Calculated properties

Li$_{3}$O$_{4}$Rh (No. 12) by r2SCAN -> electron effective mass m$_{n}$* (density of states) 13 mₑ, effective density of states in the conduction band at room temperature 1.2e+21 cm^-3, energy offset of the next same-spin conduction band 0.02 eV, hole effective mass 2.4 mₑ, m$_{h}$* (DOS) 8.6 mₑ, N$_{v}$ at room temperature 6.3e+20 cm^-3
A-site-ordered perovskite Cu$_{3}$Fe$_{4}$O$_{12}$Sr by r2SCAN+U -> zz component of the Sr electric-field-gradient tensor in its principal axis system 0.79 ×10²¹ V/m², electric field gradient asymmetry η at the strontium nucleus 0.05, magnitude of e²qQ/h at the Sr site 5.82 MHz, frequency of the uppermost Sr NQR line 0.969 MHz, zz component of the Cu electric-field-gradient tensor in its principal axis system -14.0 ×10²¹ V/m², electric field gradient asymmetry η at the copper nucleus 0.16
CuNi$_{2}$Rh (No. 139) by r2SCAN -> site-projected magnetic moment of Ni 0.79 Bohr magnetons, site-projected magnetic moment of Rh 0.76 Bohr magnetons, site-projected magnetic moment of Cu 0.10 Bohr magnetons
O$_{6}$PuSr$_{2}$Y (No. 14) by r2SCAN -> absolute local spin moment on Pu including SOC 2.55 Bohr magnetons
Mg6Sb2N (Fm-3m) by r2SCAN -> cell volume per atom 19.4 Å3/atom
F$_{16}$H$_{4}$MgSb$_{2}$ (No. 2) by r2SCAN+SOC -> SOC-induced valence-band spin splitting 0.00 meV, VB spin-splitting coefficient α 0.00 eV Å, magnitude of the conduction-band spin splitting 0.00 meV, conduction-band spin-splitting coefficient α 0.00 eV Å
GaMnSe$_{4}$Tl$_{2}$ (No. 82) by r2SCAN+rVV10 -> conduction-band effective mass 2.50 mₑ
Hf$_{2}$Pd$_{9}$Te (No. 123) by r2SCAN -> DOS at E$_{F}$ with SOC 0.48 per eV per atom
Cs$_{2}$Cu$_{2}$Se$_{4}$Ti (No. 132) by r2SCAN+rVV10 shifted to the HSE06 gap -> static index of refraction (electronic only) 2.39, ε$_{inf}$ 5.70, 589 nm refractive index 2.60, Δn (long-wavelength limit) 0.173, double refraction for 589 nm light 0.251, E$_{onset}$ (direct absorption, α = 1/μm) 2.72 eV
La$_{4}$N$_{2}$STe$_{2}$ (No. 12) by r2SCAN+rVV10 -> Te 5s electron count per atom (filled states) 1.7, centre of gravity of the occupied Te 5s states with respect to the top of the valence band -10.06 eV, Te 5p electron count per atom (filled states) 4.6, centre of gravity of the occupied Te 5p states with respect to the top of the valence band -1.65 eV, S 3p electron count per atom (filled states) 4.6, centre of gravity of the occupied S 3p states with respect to the top of the valence band -3.03 eV
ScMg4Zn7 (P3m1) by r2SCAN -> reflectivity for light of wavelength 450 nm 74 %, reflectivity for light of wavelength 550 nm 73 %, reflectivity for light of wavelength 633 nm 72 %, reflectivity for light of wavelength 650 nm 72 %
F$_{5}$SrW (No. 15) by r2SCAN+U -> Pugh's ratio B/G 3.48, longitudinal speed of sound 4.33 km/s, S-wave velocity V$_{S}$ 1.97 km/s, Debye-averaged speed of sound 2.22 km/s, Debye temperature T$_{D}$ 254 K, minimum lattice thermal conductivity κ$_{min}$ 0.68 W/m-K